Formula  Space group  Functional  Result
Au3SnBi2  Cmcm  r²SCAN+rVV10  mean net atomic charge of Au from Bader analysis -0.58 e; mean net atomic charge of Sn from Bader analysis 0.73 e; mean net atomic charge of Bi from Bader analysis 0.51 e
AgAu3Zn6  P2_1/m, monoclinic  r2SCAN meta-GGA  mean net atomic charge of Ag from Bader analysis -0.19 e; mean net atomic charge of Au from Bader analysis -0.72 e; mean net atomic charge of Zn from Bader analysis 0.39 e
BaPd4B  P6/mmm, hexagonal  r2SCAN meta-GGA  mean net atomic charge of Ba from Bader analysis 1.27 e; mean net atomic charge of Pd from Bader analysis -0.34 e; mean net atomic charge of B from Bader analysis 0.10 e
alpha-sodium disulfide  -  r2SCAN meta-GGA  mean net atomic charge of Na from Bader analysis 0.86 e; mean net atomic charge of S from Bader analysis -0.86 e
Cs2LiTiSb2  Ibam, orthorhombic  r²SCAN+rVV10  mean net atomic charge of Cs from Bader analysis 0.68 e; mean net atomic charge of Li from Bader analysis 0.87 e; mean net atomic charge of Ti from Bader analysis 1.24 e; mean net atomic charge of Sb from Bader analysis -1.74 e
BaSrH2Se  Cmcm, orthorhombic  r2SCAN meta-GGA  mean net atomic charge of Ba from Bader analysis 1.47 e; mean net atomic charge of Sr from Bader analysis 1.48 e; mean net atomic charge of H from Bader analysis -0.74 e; mean net atomic charge of Se from Bader analysis -1.47 e
ZnAlB  P-3m1, trigonal  r2SCAN meta-GGA  mean net atomic charge of Zn from Bader analysis -0.36 e; mean net atomic charge of Al from Bader analysis 1.57 e; mean net atomic charge of B from Bader analysis -1.21 e
Na2Ca(SO4)2  C2/c  r2SCAN meta-GGA  mean net atomic charge of Na from Bader analysis 0.91 e; mean net atomic charge of Ca from Bader analysis 1.69 e; mean net atomic charge of S from Bader analysis 4.08 e; mean net atomic charge of O from Bader analysis -1.46 e